{"compound": "PdGeS₃", "space_group": "No. 51", "method": "r²SCAN+rVV10", "effective hole mass m_h* along the direction of smallest mass [m_e]": 0.39, "highest hole effective mass in any crystal direction [m_e]": 1.97, "density of states effective mass of holes m_dh [m_e]": 0.94, "splitting between the top two valence bands at the VBM [eV]": 0.50, "minimum VB1–VB2 splitting over states near the VBM [eV]": 0.38, "absolute VBM offset between spin channels [eV]": 0.00}
{"compound": "BaMgHg", "space_group": "No. 129", "method": "linear response in PBEsol", "electron-phonon mass enhancement parameter λ": 0.46}
{"compound": "LiCd₂Br₂Cl₃", "space_group": "No. 156", "method": "r²SCAN, of the electrons alone, at long wavelengths", "birefringence Δn": 0.139, "optical index n": 1.806}
{"compound": "Zr₃Pd₄Bi₄", "space_group": "No. 38", "method": "r²SCAN with spin-orbit coupling", "uniaxial spin fraction at the CB edge (r2SCAN) [%]": 52, "conduction-band-edge spin splitting calculated with r²SCAN [meV]": 23, "fraction of the valence-band-edge spin texture along a single axis (r2SCAN) [%]": 92, "VB-edge spin splitting Δ_v from r2SCAN [meV]": 8, "CBM Rashba splitting parameter calculated with r²SCAN [eV Å]": 0.64}
{"compound": "ErMg₃", "space_group": "No. 221", "method": "DFT (PBEsol)", "E_form [eV per atom]": 0.0}
{"compound": "V4MoO13", "space_group": "Pm", "method": "r2SCAN meta-GGA", "remark": "without LO-TO splitting", "highest phonon wavenumber at q = 0 (without LO–TO splitting) [cm-1]": 1040}
{"compound": "In₄GeSiS₄", "space_group": "No. 11", "method": "HSE06 hybrid DFT", "E_form [eV per atom]": -0.5}
{"compound": "SnPO3F", "space_group": "Cc", "method": "r²SCAN, of the electrons alone, at long wavelengths", "optical index n": 1.650, "birefringence Δn": 0.052}
{"compound": "Co₂Rh₂CuB₂", "space_group": "No. 65", "method": "DFT (PBEsol)", "E_form [eV per atom]": -0.2}
{"compound": "Ca₂InS₂Br₃", "space_group": "No. 12", "method": "r2SCAN meta-GGA", "magnetic moment per atom [μ_B/atom]": 0.0}
{"compound": "Sm₃Ga₅SnO₁₄", "space_group": "No. 143", "system": "temperature: 300", "method": "r2SCAN meta-GGA", "r2SCAN-BTE phonon thermal conductivity at 300 K, maximised over all directions [W/mK]": 2.02, "Tr(κ_L)/3 of the isotopically pure material at 300 K (BTE, r2SCAN functional) [W/mK]": 1.59, "four-phonon scattering fraction for heat-carrying modes at 300 K from the Boltzmann transport equation with r2SCAN [%]": 13, "phonon mean-free-path at a normalised accumulated thermal conductivity of 0.5 at 300 K (Peierls–Boltzmann equation, r²SCAN) [nm]": 9.2, "κ_lat along the a axis at 300 K from the phonon Boltzmann equation in r2SCAN [W/mK]": 1.37, "b-axis κ_l at T = 300 K obtained by solving the BTE with the r²SCAN functional [W/mK]": 1.37}
{"compound": "Sr₃PbO₄", "space_group": "No. 221", "method": "r2SCAN meta-GGA", "E_form [eV per atom]": -2.5}
{"compound": "HgHfO₃", "space_group": "No. 167", "method": "r2SCAN meta-GGA", "mean atomic volume [Å³ per atom]": 13}
{"compound": "Ca₂CdP₂", "space_group": "No. 36", "method": "r2SCAN meta-GGA", "ε_∞": 8.32, "min ω_opt(Γ) [cm-1]": 84, "highest Γ-point phonon frequency including LO–TO splitting [cm-1]": 341, "average polar-mode frequency ⟨ω⟩ [cm-1]": 184}
{"compound": "TlAgZrTe₃", "space_group": "No. 36", "method": "r2SCAN meta-GGA", "magnetic moment per atom [μ_B/atom]": 0.0}
{"compound": "LiTi2SbO6", "space_group": "R3", "method": "r2SCAN meta-GGA", "magnetic moment per atom [μ_B/atom]": 0.0}